Simulation summary

Within r2SCAN+rVV10, Li substituting for Cu (site 2 of 2) in Cu3Sn in I4/mmm (1 in 24) is found to have a density of states within about 0.4 eV of the Fermi level of 0.253 states/eV per atom. Within PET-OMat-S (machine-learned potential), the (001) surface of CoNi2 in I41/amd (20.7 Å film) is found to have a surface energy of 2.62 J/m2.